Simulation summary

Bi1 Nb6 in P4/nmm; r2SCAN; average volume per atom 20.1 Å3/atom
Cl1 F1 O2 Sb2 in P-1; r²SCAN+rVV10; total magnetic moment per atom 0.00 μB/atom
Eu1 S6 Ta2 W1 in P-6; r2SCAN; ΔHf -1.44 eV per atom
Ca1 Cs2 H4 in I4/mmm, (001) slab; r2SCAN; E_surf 0.11 J/m^2